{"formula": "Cu4PdMg5", "sg": "P4/mmm", "case": "(110) slab, film thickness 4.4 Å", "xc": "r2SCAN+SOC", "work function Φ [eV]": 3.63}
{"formula": "Ga3Cu3Se2Te4", "sg": "C2", "case": "Ni_Cu defect (site 3 of 3), 8.33% Ni doping", "xc": "GGA-PBEsol", "remark": "doubtful: the moment doesn't fit the electron count, so bands are partly filled on this k-mesh", "total spin magnetic moment of the cell [μ_B]": 0.555, "largest local spin magnetic moment μ_spin [μ_B]": 0.266}
{"formula": "Al2Nb2Ti3", "sg": "R-3m", "case": "(0001) slab, film thickness 13.3 Å", "xc": "r²SCAN", "specific surface energy [J m-2]": 2.53}
{"formula": "InAg12Au3", "sg": "P4/mmm", "case": "neutral In_Ag defect (site 4 of 5), supercell size: 32 atoms", "xc": "GGA-PBEsol", "N(E) within ~0.4 eV of E_F [states/eV per atom]": 0.271}